Calculated properties

* Fe3Ca3N5 (P-1, #2), (100) face, N termination above Ca, from the bulk band edges: r²SCAN CBM depth below vacuum 2.2 eV
* VCu3Te3Se (R3m, #160), (0001) face, 3 Cu termination above Se, from the bulk band edges: r²SCAN CBM depth below vacuum 4.8 eV
* AlYSr2Te5 (Cmc21, #36), Va(Sr), site 4a: 0 0.12 0: DD-RSH-CAM (remark: further charges may be stable) trap level E_t − E_v (2+/0) 0.34 eV, trap depth E_c − E_t (2+/0) 1.67 eV, trap level E_t − E_v (0/2-) 0.62 eV, trap depth E_c − E_t (0/2-) 1.38 eV
* Mg$_2$SiO$_4$ (P$\bar{3}$m1), Sm replacing Mg, Wyck. 1a, frac. coords. 0 0 0: r2SCAN with HSE06 band edges (remark: further charges may be stable) emission linewidth at room temperature for hole capture by the 0 charge state 0.62 eV
* Al3PdRhNiZr3 (P-6, #174), (10-10) face, Al termination above ZrNiAl, Al and Rh and, on the other side, Pd termination above Zr: r²SCAN average surface energy 2.06 J/m^2, average isotropic surface stress (positive = tensile) 0.7 N/m
* hexagonal HgO, (10-10) face, O termination above Hg, from the bulk band edges: r2SCAN+rVV10 IP 6.6 eV
* MoNdO4Br (P-1, #2), Zr(Nd), lattice site 2i, frac. coords [0.1, 0.36, 0.23]: r2SCAN with HSE06 band edges (remark: further charges may be stable) number of unpaired spins in the +1 charge state (4f electrons not counted) 0.00, number of unpaired spins in the 0 charge state (4f electrons not counted) 1
* wurtsalt ZrZnN2 (P3m1, #156), N(i): r2SCAN with HSE06 band edges (remark: further charges may be stable) unpaired-electron count n_unp at a net charge of +3 0.00, unpaired-electron count n_unp at a net charge of +2 1, unpaired-electron count n_unp at a net charge of +1 0.00, unpaired-electron count n_unp at a net charge of -1 0.00, unpaired-electron count n_unp at a net charge of -3 0.00
* NbNiP2 (Pnma), (100) surface, ending in P over P and NbNi: r²SCAN surface energy γ 1.8 J/m^2
* LaSb2 (Cmce), (110) surface, ending in LaSb (out of LaSb2) over Sb (out of LaSb2) and LaSb2: r2SCAN+rVV10 WF 3.8 eV
* rhombohedral AlLaO3, (10-14) face, O termination above LaAlO, from the bulk band edges: HSE06 IP 7.5 eV
* Ga2Ti (I41/amd, #141), (001) face, Ga termination above Ti: r²SCAN WF 4.1 eV